Calculations on the (010) hafnium titanate surface (space group P2_12_12) (10.2 Å thick film) with HSEsol yield a calculated lowest direct band-gap energy E_dir of 4.472 eV.
Calculations on I6Na2Re (space group R-3) with PBE0@PBE yield a maximum local spin moment of 2.196 μB.
With GFN1-xTB (tight binding), we obtain for CSi7 (space group P-43m) a near-Fermi-level density of states (DOS, window half-width ≈ 0.4 eV) of 0.214 states/eV per atom and an enthalpy of mixing ΔH_mix with respect to pure Fd-3m carbon and Fd-3m silicon of 172.6 meV per atom.
Calculations on indium substituting for cadmium (In_{Cd}) in CdF6Sn (space group R-3) (1/4 substitution) with DFT-PBEsol yield a lattice constant a of 5.393 Å, a lattice constant c of 14.80 Å, an average bond length at the dopant site (6 nearest neighbors) of 2.136 Å and a change in average atomic volume of 1.413 %.